Crystal, Symmetry, Theory, Result
NiAsS, "Pmn2_1, No. 31", DFT (r2SCAN), Drude plasma frequency 3.22 eV; √⟨v_F²⟩ 3.63 ×10⁵ m/s; figure of merit ρ_0λ 19.9 ×10⁻¹⁶ Ω m²; lowest plasma frequency ω_p 2.66 eV; largest intraband plasma frequency 3.47 eV; ρλ product along the best axis 18.0 ×10⁻¹⁶ Ω m²
Er3PrNa4S8, "R-3m, No. 166", DFT (r2SCAN), effective mass of holes in the a–b plane 0.83 m_e; m_h* along c 2.6 m_e
NbMnSn4, P6222, DFT (r2SCAN), Nb 4d orbital occupancy per atom 4.6; Nb 4d-band center vs. E_F (occupied states) -2.15 eV; Mn 3d orbital occupancy per atom 5.6; Mn 3d-band center vs. E_F (occupied states) -2.91 eV; Sn 5s orbital occupancy per atom 1.5; Sn 5s-band center vs. E_F (occupied states) -7.21 eV
V3Nb2B6, "Cmmm, No. 65", DFT (r2SCAN), average volume per atom 10 Å³/atom